Calculated properties

Formula  Case  Method  Remark  Result
substitutional F at the O site in a-InGaZnO with In:Ga:Zn = 1:4:1  charge +1, as a fluoride ion, with F bonded to Ga at 1.84 Å, Ga at 2.09 Å, Zn at 2.39 Å  r²SCAN  a learned potential made the glass; it settled at another place or with other bonds  ω$_{max}$ of the defect (harmonic, host fixed) 499 cm-1; net Bader charge of that fluorine atom -0.78 e
interstitial Cl in amorphous In-Ga-Zn oxide (In:Ga:Zn = 4:1:1)  charge -1, as a chloride ion, with Cl bonded to In at 2.60 Å, In at 2.66 Å, In at 2.90 Å, In at 2.92 Å  r²SCAN  a learned potential made the glass; a lower form exists  ω$_{max}$ of the defect (harmonic, host fixed) 280 cm-1; net Bader charge of that chlorine atom -0.70 e